When Sc3SbTe2 in R-3m (spin-orbit: if heavy) is calculated with derived from Eliashberg theory (on r2SCAN's linear response, with PBEsol's spin-orbit correction), the depairing current density without defects is 0.00 MA/cm².